Computed values

With r²SCAN, we obtain for Pt4Co3Mo (I4/mmm, no. 139) a reflectance at 589 nm of 67.84 %, a refractive index at 589 nm of 4.441, an extinction coefficient at 589 nm of 5.063, a refractive index at 193 nm of 1.183 and an extinction coefficient at 193 nm of 1.958.
With TPSSh, we obtain for C2Cl4N3Sb (Cmcm, no. 63) a theoretical band gap of 2.20 eV.